Computed values

At the DFT (PBEsol) level, Gd$_{2}$C (R$\bar{3}$m, no. 166) shows a longitudinal speed of sound in a polycrystal of 3.243 km/s, a transverse speed of sound in a polycrystal of 1.743 km/s and an elastic Debye temperature of 204.8 K.

According to SG4, Hf$_{5}$Zr$_{3}$Pt$_{2}$Cu$_{2}$ (Cm, no. 8) (1.5 GPa) has a density of states within about 0.4 eV of the Fermi level of 0.678 states/eV per atom.

At the DFT (r2SCAN) level, InNiSb (F-43m) shows a density of states within about 0.2 eV of the Fermi level of 0.345 states/eV per atom, a mean Fermi velocity of 7.480 10⁵ m/s, a shear modulus (Hill average) of 37.28 GPa, a Young's modulus (Hill average) of 98.79 GPa, an elastic constant C11 of 153.9 GPa and an elastic constant C12 of 64.11 GPa.

At the SevenNet-l3i5 (machine-learned potential) level, Cs2AgIrCl6 (Fm-3m, No. 225) shows a volume of 28 Å³/atom.

At the DFT (r2SCAN) level, Cs2NaVI6 (P-3m1) shows a net moment of 0.2 μB/atom.

According to GW (G₀W₀@r2SCAN), Mg$_{2}$ZnSe$_{2}$Te (I$\bar{4}$m2, no. 119) has a calculated band gap of 3.2 eV.

According to TM, Cu$_{2}$Ag (I4/mmm, no. 139) (remark: doubtful: it includes the strain energy of another functional's geometry) has an energy relative to the P63/mmc structure of -119.2 meV/atom.

At the SCAN+rVV10 level, VPt$_{3}$Se$_{6}$Te$_{2}$ (P3m1, no. 156) (-1% [11$\bar{2}$0] uniaxial strain) shows a spin polarisation near the Fermi level of 37.13 % and a largest spin moment on one atom of 1.856 μB.

At the PET-MAD-S 1.6 (machine-learned potential) level, In$_{4}$NP$_{2}$Sb (Pm, no. 6) (remark: without LO-TO splitting) shows a top optical phonon of 454 cm-1.

According to DFT (r2SCAN), W6PtCu (P4/mmm) has a density of states within about 0.2 eV of the Fermi level of 0.555 states/eV per atom.

According to hybrid DFT (HSE06), Ca$_{2}$Lu$_{3}$ScO$_{8}$ (Cm, no. 8) has a calculated band gap of 4.7 eV.

At the G0W0+BSE level, BaAl$_{2}$Hf$_{2}$O$_{8}$ (P$\bar{3}$, no. 147) shows a refractive index at 589 nm with excitons of 1.761.

At the r2SCAN+D3(BJ) level, 1T-NbSe$_{2}$ shows a density of states within about 0.2 eV of the Fermi level of 0.593 states/eV per atom and a mean Fermi velocity of 4.600 10⁵ m/s.

At the SevenNet-l3i5+D3(BJ) (machine-learned potential) level, Ba$_{2}$SiSSe$_{3}$ (P2$_{1}$/m, no. 11) shows a volume of 29 Å³/atom.

At the HSE06+D3 level, SnIBr$_{2}$ (C2/m, no. 12) shows a lattice constant a of 7.427 Å, a lattice constant b of 12.40 Å, a lattice constant c of 8.725 Å, a density of 3.569 g/cm³, a mean distance to the nearest neighbour of 2.517 Å and a β of the conventional cell of 110.1 °.

At the HISS level, C$_{6}$H$_{4}$ClNO$_{2}$ (P$\bar{1}$, no. 2) (4.5 GPa) shows a mean electron mass of 0.99 m_e.